First-principles data

- pristine C54-TiSi2(001), reaction Hf(NMe2)4 → C8H23HfN4* + H* (by C-H scission; Hf(NMe2)4 = tetrakis(dimethylamido)hafnium) at a full inhibitor layer of butanal (bound by butanal → C4H7O* + H*; 3.8 per nm²), 1.57 nm² periodic slab, gas held at 10 Pa: transition-state theory on rev-vdW-DF2//r²SCAN+rVV10 (remark: not checked against measurements; a product has no bond to the surface, and might desorb; an unconfirmed saddle; assumes that the H is carried off; the inhibitors move aside, over an unknown barrier; the slab has a lower form; with estimated vibrations) log10(r_net / s⁻¹) per site at 150 °C, competing reactions neglected -9.5, log10(r_net / s⁻¹) per site at 250 °C, competing reactions neglected -9.1, log10(r_net / s⁻¹) per site at 350 °C, competing reactions neglected -8.7
- amorphous Al2O3 with 7.2 OH/nm², reaction OH* + PhPO3H2 → C6H6O3P* + H2O (PhPO3H2 = phenylphosphonic acid), 1.11 nm² periodic slab, gas held at 10 Pa: transition-state theory on rev-vdW-DF2//r²SCAN+rVV10 (remark: this method missed its lab check on sticking probabilities; includes a surface proton's move; one patch of a glass that a learned potential made; the slab has a lower form; with estimated vibrations) log10(r_net / s⁻¹) per site at 150 °C, competing reactions neglected 3.9, log10(r_net / s⁻¹) per site at 250 °C, competing reactions neglected 4.3, log10(r_net / s⁻¹) per site at 350 °C, competing reactions neglected 4.2, log10(r_net / s⁻¹) per site at 450 °C, competing reactions neglected 4.2
- a-Si3N4 slab terminated by NH2 (4.3 nm⁻²) and NH (4.3 nm⁻²), reaction Mo(CO)6 → MoC6O6(NH2)* (in which the surface's Si-N bond parts, with what it took from the surface in brackets) at a full inhibitor layer of pivalic acid (bound by tBuCOOH + NH2* → C5H9O2* + NH3; 3.4 per nm²), less one molecule per cell,, 1.16 nm² periodic slab, gas held at 10 Pa: transition-state theory on ωB97M-V//r²SCAN+rVV10 (remark: not checked against measurements; its edge-sharing tetrahedra may be unusually reactive; one patch of a glass that a learned potential made; the product can fall back, so it assumes a further step that takes 1 s; the slab has a lower form; with estimated vibrations) log10(r_net / s⁻¹) per site at 150 °C, competing reactions neglected -23.8, log10(r_net / s⁻¹) per site at 250 °C, competing reactions neglected -19.9, log10(r_net / s⁻¹) per site at 350 °C, competing reactions neglected -18.8
- bare Ru(0001), reaction HfCp(NMe2)3 → C11H22HfN3* + H* (by C-H scission; HfCp(NMe2)3 = (cyclopentadienyl)tris(dimethylamido)hafnium) at a full inhibitor layer of butylamine (bound by BuNH2 → C4H10N* + ½ H2; 2.5 per nm²), 1.57 nm² cell, gas at 10 Pa: transition-state theory on rev-vdW-DF2//r²SCAN+rVV10 (remark: not checked against measurements; assumes that the H is carried off; the inhibitors move aside, over an unknown barrier; with estimated vibrations) log10(r_net / s⁻¹) per site at 150 °C, competing reactions neglected -12.7, log10(r_net / s⁻¹) per site at 250 °C, competing reactions neglected -11.6, log10(r_net / s⁻¹) per site at 350 °C, competing reactions neglected -10.9
- amorphous HfO2 with 6.7 OH/nm², reaction C4H12NSi* + H2 → C4H13NSi + H* at a full inhibitor layer of bis(dimethylamino)dimethylsilane (bound by SiMe2(NMe2)2 + H* → SiC4H12N* + C2H7N; 1.7 per nm²), 1.19 nm² periodic slab, gas held at 10 Pa: transition-state theory on rev-vdW-DF2//r²SCAN+rVV10 (remark: r2SCAN+rVV10 missed its lab check on layers' densities and losses; from a constrained structure, not a true saddle; one patch of a glass that a learned potential made; with estimated vibrations) log10(r_net / s⁻¹) per site at 150 °C, competing reactions neglected -28.9, log10(r_net / s⁻¹) per site at 250 °C, competing reactions neglected -23.1, log10(r_net / s⁻¹) per site at 350 °C, competing reactions neglected -19.1, log10(r_net / s⁻¹) per site at 450 °C, competing reactions neglected -16.2
- methylated amorphous SiO2 with 2.8 × 10¹⁴ Si-CH3/cm² and 1.4 × 10¹⁴ OH/cm² (SiOCH model), reaction O-H* + Ru(tmm)(CO)3 → O-Ru(CO)3(tmm·H)* (Ru(tmm)(CO)3 = tricarbonyl(trimethylenemethane)ruthenium) at a full inhibitor layer of HCOOH (bound by HCOOH + OH* → CHO2* + H2O; 1.4 per nm²), less one molecule per cell,, 1.45 nm² periodic slab, gas held at 10 Pa: transition-state theory on r²SCAN+rVV10 (remark: not checked against measurements; one patch of a glass that a learned potential made; the product can fall back, so it assumes a further step that takes 1 s; the slab may have a lower form; with estimated vibrations) log10(r_net / s⁻¹) per site at 150 °C, competing reactions neglected -27.9, log10(r_net / s⁻¹) per site at 250 °C, competing reactions neglected -25.2, log10(r_net / s⁻¹) per site at 350 °C, competing reactions neglected -23.4
- bare Mo(110) surface, reaction InMe3 → InMe2* + Me* (InMe3 = trimethylindium) at a full inhibitor layer of aniline (bound by aniline → C6H6N* + ½ H2; 2.6 per nm²), 1.54 nm² periodic slab, gas held at 10 Pa: transition-state theory on optB88-vdW//r²SCAN+rVV10 (remark: not checked against measurements; an unconfirmed saddle; its electronic state is in doubt; the product can fall back, so it assumes a further step that takes 1 s; with estimated vibrations) log10(r_net / s⁻¹) per site at 150 °C, competing reactions neglected -27.5, log10(r_net / s⁻¹) per site at 250 °C, competing reactions neglected -25.1, log10(r_net / s⁻¹) per site at 350 °C, competing reactions neglected -23.4